Q: What does HSE06-D3(BJ)//r2SCAN+rVV10 give for the etch reaction ZnO(s) + 2 HCl(g) + 2 CO(g) → ZnCl2(CO)2(g) + H2O(g) of crystalline ZnO [P63mc] (remark: only r2SCAN+rVV10 has a lab check's verdict)?
A: The overall reaction energy, normalised to the number of atoms removed is -0.40 eV.

Task: estimate the transition-state theory on RPBE with r2SCAN+rVV10's prefactor result for a single Ru adatom on Pt(100) (remark: the same calculation in r2SCAN+rVV10 missed its lab check on barriers; the prefactor is assumed, and may be tenfold off).
Answer: per-path rate constant for adatom exchange with a surface atom at 25 °C 1.9e+08 s⁻¹, per-path rate constant for adatom exchange with a surface atom at 100 °C 1.3e+09 s⁻¹, per-path rate constant for adatom exchange with a surface atom at 250 °C 1.2e+10 s⁻¹ and per-path rate constant for adatom exchange with a surface atom at 400 °C 4.2e+10 s⁻¹

Task: estimate the HSE06 result for a defect pair of a missing N atom and a P atom occupying a N lattice site (v_N–P_N) in wurtzite gallium nitride [P6₃mc, hexagonal] (charge 0, spin 1/2, about Cs symmetry, nucleus: Ga with 4 N at 1.94 to 1.95 Å, 3.2 Å from the atom with the most spin, mean of 2 alike) (remark: the isotropic part lacks core polarization).
Answer: principal value of A(⁶⁹Ga) closest to zero 41.1 MHz, ⁶⁹Ga A-tensor eigenvalue of intermediate magnitude 41.3 MHz and largest-magnitude principal value of the ⁶⁹Ga hyperfine tensor 47.7 MHz

Q: What does PBEsol give for a defect pair of a missing Ca atom and a Cu atom occupying a Ca lattice site (v_Ca–Cu_Ca) in cubic calcium fluoride (at the global minimum of its migration energy profile) (remark: a rival form or path lies close; not checked against measurements)?
A: The trace of the relaxation volume tensor for q = -2, EF at the VBM is 12.9 Å3 and the relaxation volume at charge -2, Fermi level at the bottom of the conduction band is -8.7 Å3.

Task: estimate the r2SCAN result for a defect pair of a missing N atom and a missing B atom (v_N–v_B) in h-boron nitride (using measured cell parameters, net charge 0).
Answer: 2-atom average of the B net atomic charge (Bader) at 3.4 Å from the defect center 2.22 e, Bader effective charge of an individual B atom at a distance of 3.7 Å from the defect center 2.23 e, Bader effective charge of an individual N atom at a distance of 3.8 Å from the defect center -2.23 e, Bader effective charge of an individual B atom at a distance of 3.8 Å from the defect center 2.20 e and Bader effective charge of an individual B atom at a distance of 3.9 Å from the defect center 2.20 e

Q: What does PW6B95-D3(BJ)//ωB97X-D3(BJ) give for the gas-phase abstraction SiBr4 + H → SiBr3 + HBr (remark: the same calculation in ωB97M-V missed its lab check on activation energies)?
A: The enthalpy of activation at 298 K (doublet pathway, from separated reactants) is 31.0 kJ/mol.

Task: estimate the r2SCAN result for F on O's site in amorphous In-Ga-Zn oxide (In:Ga:Zn = 1:3:6) (at an O site originally bonded to Ga at 1.82 Å, Ga at 1.90 Å, Zn at 2.02 Å, Fermi level at the conduction band minimum, against ½F2 and ½O2) (remark: a learned potential made the glass; not checked against measurements; one site in one model; in a larger cell the conduction band may take its electrons; a lower form of another sort isn't counted).
Answer: E_f (q = -1) 0.47 eV

Q: What does PBEsol + Boltzmann transport with a constant mean free path give for TaPd₂ [Immm, orthorhombic] (r2SCAN-relaxed structure, a < b < c) (remark: not checked against measurements)?
A: The Δρ⊥/ρ0 (orbital, averaged over three axes, Bλ = 100 T·nm) is 0.45 %, the Δρ⊥/ρ0 (orbital, averaged over three axes, Bλ = 1000 T·nm) is 17 %, the longitudinal orbital MR ratio [ρ(B) − ρ(0)]/ρ(0) at Bℓ = 100 T nm, three-axis mean is 0.42 % and the longitudinal orbital MR ratio [ρ(B) − ρ(0)]/ρ(0) at Bℓ = 1000 T nm, three-axis mean is 15 %.

Task: estimate the transition-state theory on rev-vdW-DF2//r2SCAN+rVV10 result for the reaction MoCl5 → MoCl5* (between the inhibitors) at a full inhibitor layer of butanal (bound by butanal → C4H7O* + ½ H2; 5.9 per nm²) on clean molybdenum (110) surface (1.54 nm² slab cell, gas phase at 10 Pa) (remark: not checked against measurements; each molecule is taken to wait as the bound ion; from a constrained structure, not a true saddle; the adsorbed precursor is ionized, so this holds only at about one per cell; the inhibitors move aside, over an unknown barrier; the top may be a constrained point on the way into the layer; with estimated vibrations).
Answer: Arrhenius activation energy of the reaction from the adsorbed state at 400 °C 1.28 eV, lg(k/s⁻¹) for the reaction starting from the adsorbed state, 400 °C 2.6 and log10 of the gross forward rate per site in s⁻¹ at 400 °C, not corrected for the reverse reaction -1.3

Task: estimate the optB88-vdW//rev-vdW-DF2 result for CH₃C(CH₂)CH₃ on the Al/Co-terminated (110) surface of CoAl (remark: the same calculation in rev-vdW-DF2 missed its lab check).
Answer: adsorption energy ΔE_ads (exothermic negative) -1.10 eV and formation energy referenced to gas-phase CH₄ and H₂ 2.17 eV

Task: estimate the rev-vdW-DF2//r2SCAN+rVV10 result for Hf(NO3)4 adsorbed on Cu2O(100) with 5.6 bridging OH per nm² (a model of copper's native oxide) (1.43 nm² cell) (remark: not checked against measurements).
Answer: energy of molecular adsorption, with negative values meaning bound -1.43 eV

Q: What does ωB97M-V//ωB97X-D3(BJ) give for the gas-phase ion-pair formation e⁻ + SiH3(CH2SiMe3) → SiH2(CH2SiMe3)⁺ (rearranged) + H⁻ + e⁻ (remark: not checked against measurements)?
A: The thermochemical reaction threshold ΔE(0 K) is 9.15 eV.

Q: What does ωB97M-V/SMD//B3LYP-D4 give for the aqueous cleavage of the Ge-O bond of GeH2(GeH3)-OH (a cluster model of germanium) by HF with H3O⁺ (3 additional explicit water molecules, 1 M preassociated etchant, associative pathway) (remark: this method missed its lab check)?
A: The Gibbs free energy of the reactant complex relative to the separated reactants at 25 °C is 14.3 kJ/mol, the relative Gibbs energy of the intermediate adduct (25 °C, separated reactants taken as zero) is 4.4 kJ/mol and the free energy of the product complex with respect to the isolated reactants at 25 °C is -3.7 kJ/mol.

Task: estimate the r2SCAN result for O_i defect in amorphous Ga-Zn oxide, cation ratio Ga:Zn = 2:1 (site hosting a peroxide anion at net defect charge 0, cation–O distances 1.90 Å (Ga), 2.15 and 2.31 Å (both Zn) for one atom, 2.01 and 2.04 Å (both Zn) for the other) (remark: a learned potential made the glass; not checked against measurements, and a related check on crystals missed; one site in one model).
Answer: (0/-2) charge transition level above the VBM 0.47 eV

Q: What does r2SCAN give for the F interstitial (Fᵢ) in rock-salt magnesium oxide (at the global minimum of its migration energy profile) (remark: not checked against measurements)?
A: The trace of the relaxation volume tensor for q = +1, EF at the VBM is 15.3 Å3 and the relaxation volume at charge +1, Fermi level at the bottom of the conduction band is 25.1 Å3.

Task: estimate the HSE06 result for interstitial H in amorphous In-Ga-Zn oxide (In:Ga:Zn = 1:1:2) (162-atom sample no. 4) (remark: a learned potential made the glass; the activation energy is too high, to judge by measurements).
Answer: long-range migration barrier from the lowest-energy site, charge state +1 1.55 eV